Simulation summary

Task: estimate the AM05 result for La3FeRu2Co6 (C2/m) (remark: doubtful: it includes the strain energy of another functional's geometry).
Answer: LaRuCo2–LaFeCo2 mixing energy (R-3m endmembers as reference) 2.175 meV per atom